First-principles data

We ran rev-vdW-DF2 on *RuO2 → *RuO + *O on Ru(0001) predosed with nitrogen to 5.9 atoms nm⁻² (supercell area of 1.02 nm²) and found that its d(Ru–O) at the transition state for the bond being cleaved is 2.23 Å, its magnitude of the imaginary vibrational wavenumber at the saddle point, slab kept rigid is 174 1/cm, its transition-state net Bader charge of the adsorbate is -0.29 e and its ZPE correction to the forward barrier is -0.02 eV.